## NiY2Ge3 in #191, +3% (11-20) biaxial strain, out-of-plane dimension fixed
r²SCAN results
theoretical band gap Eg: 0.0 eV

## Li3Ag5 in #123, 6 GPa
r²SCAN results
average DOS within approximately ±0.2 eV of the Fermi level: 0.314 states/eV per atom

## strontium hexafluorogermanate in #225
HSE results
theoretical smallest valence-to-conduction band gap at the same k-point: 8.678 eV
Voigt–Reuss–Hill shear modulus: 20.80 GPa
Hill-averaged Young's modulus: 55.16 GPa
elastic tensor component C11: 135.9 GPa
elastic tensor component C12: 11.18 GPa
elastic tensor component C44: 7.79 GPa

## Ni7Ta in #225, ε = +3% along [110], all other strain components zero
SevenNet-0 (machine-learned potential) results
E_strained − E_unstrained: 9.423 meV atom⁻¹
tension-positive uniaxial stress: 8.261 GPa